With r²SCAN, we obtain for substitutional Cl on the C site at the C-core vacancy-type Frank partial in SiC [P6₃mc] (4H, 1/4[0001] Burgers vector, ⟨11-20⟩ line, (0001) fault, lowest core configuration found, one defect per 12.3 Å of dislocation line) (remark: this method missed its lab check in Si) a binding energy to the dislocation (positive if they attract, Fermi level 0.57 eV above the valence band) of 1.68 eV and a binding energy to the dislocation (positive if they attract, Fermi level 1.74 eV above the valence band) of 4.64 eV.
With r²SCAN, we obtain for interstitial F at the 90° Shockley partial in Si [Fd-3m] (Burgers vector 1/6⟨112⟩, line along ⟨110⟩, glide plane (111), core structure: glide set, with the single-period reconstruction, one defect per 15.4 Å of line) (remark: this method missed its lab check; the clean core has a lower form, which was corrected for) a binding energy to the dislocation (positive if they attract, charge +1) of 0.83 eV and a binding energy to the dislocation (positive if they attract, charge -1) of 1.01 eV.
Calculations on O substituting for P at the In core of the Lomer edge dislocation in InP [F-43m] (Burgers vector 1/2⟨110⟩, line along ⟨110⟩, glide plane (001), core structure: 5/7 ring, one defect per 16.7 Å of line) with r²SCAN (remark: this method missed its lab check in Si; includes the potential of a charged line, which depends on the cell; the crystal between the cell's cores is strongly sheared) yield a binding energy to the dislocation (positive if they attract, charge +1) of 1.62 eV.